Calculations on Si4GeSn3 [Cmm2] ((001) biaxial strain, ε_∥ = +4.5%, ε_⊥ = 0) with r2SCAN yield a density of states within about 0.2 eV of the Fermi level of 0.025 states/eV per atom, an energy relative to the unstrained cell of 45.09 meV/atom and a mean in-plane stress, positive in tension of 5.668 GPa. With MS-B86bl, we obtain for Ga2Al2PSb3 [R3m] a density of states within about 0.2 eV of the Fermi level of 0.036 states/eV per atom.